{"formula": "Cr1 K1 O6 Te1", "sg": "P312", "xc": "r²SCAN", "electron density of states mass [m_e]": 25, "effective density of conduction states at 300 K [per cm³]": 3.2e+21, "distance to the next conduction band of its spin [eV]": 0.07, "hole mass [m_e]": 8.4, "hole density of states mass [m_e]": 6.9, "effective density of valence states at 300 K [per cm³]": 4.5e+20}
{"formula": "C7H15N3O6", "sg": "P1", "xc": "r2SCAN+rVV10", "electrons per atom (filled shells, C 2p)": 2.4, "band centre from the valence band top (filled shells, C 2p) [eV]": -5.37, "electrons per atom (filled shells, H 1s)": 0.5, "band centre from the valence band top (filled shells, H 1s) [eV]": -6.20, "electrons per atom (filled shells, O 2p)": 4.8, "band centre from the valence band top (filled shells, O 2p) [eV]": -3.06}
{"formula": "MgCd7Te8", "sg": "F-43m", "xc": "r2SCAN+rVV10", "bulk over shear modulus": 3.13, "longitudinal sound speed [km/s]": 3.30, "transverse sound speed [km/s]": 1.56, "mean sound speed [km/s]": 1.76, "Debye temperature [K]": 161, "minimum lattice thermal conductivity [W/(m K)]": 0.34}
{"formula": "ScMg2Pt3", "sg": "P4/mmm", "xc": "r²SCAN", "reflectance (450 nm) [%]": 56, "reflectance (550 nm) [%]": 63, "reflectance (633 nm) [%]": 67, "reflectance (650 nm) [%]": 67}
{"formula": "double perovskite Ca2GaTaO6", "xc": "r²SCAN", "r2SCAN gap without the coupling [eV]": 4.95}
{"formula": "Fe1 Nb1 P1", "sg": "Pnma", "xc": "r²SCAN", "interband ε2 (0.5 eV)": 34, "interband ε2 (0.75 eV)": 26, "interband ε2 (1 eV)": 36, "interband ε2 (1.25 eV)": 40, "interband ε2 (1.5 eV)": 40, "interband ε2 (2 eV)": 31}
{"formula": "Mg3CdCl8", "sg": "R-3m", "xc": "r2SCAN+rVV10", "energy above hull [meV/atom]": 8, "cohesive energy [eV/atom]": 3.46, "density [g/cm³]": 2.84}
{"formula": "C15H10O3", "sg": "Cc", "xc": "r2SCAN+rVV10 shifted to the HSE06 gap", "onset of direct absorption at 1 per μm [eV]": 2.97, "calculated onset above band gap [eV]": 0.00, "onset of direct absorption at 10 per μm [eV]": 3.00, "direct absorption at 589 nm [per μm]": 0.00, "efficiency of an ideal solar cell 0.5 μm thick by direct absorption [%]": 4.6}